Compound  Symmetry  Theory  Electrons per atom (filled shells, Ga 4s)  Band centre from the Fermi level (filled shells, Ga 4s) [eV]  Electrons per atom (filled shells, Ga 4p)  Band centre from the Fermi level (filled shells, Ga 4p) [eV]
Au3In2Ga  Cmcm  r²SCAN  1.4  -6.36  2.2  -3.68